DFT results

| Compound | Method | Remark | Result |
|---|---|---|---|
| film of Ag₃Sb on SiGe (110) | r2SCAN with HSE06 band edges | this method failed its lab check | Schottky barrier Φn 0.85 eV; Schottky barrier Φp 0.19 eV |
| 1L-PtTeSe/1L-ZrSe₂ | r2SCAN+rVV10 with HSE06 band edges | - | CBO (PtTeSe − ZrSe₂) 0.354 eV |
| I4/mcm W5Si3(110) on Immm K2PtS2(001) | r2SCAN+rVV10 | this method failed a lab check: work of separation | work of interfacial separation 0.86 J m⁻² |
| film of Lu₃Si₅ on O-terminated diamond (100) | r2SCAN with HSE06 band edges | this method failed its lab check | Schottky barrier Φn 3.19 eV; Schottky barrier Φp 2.11 eV |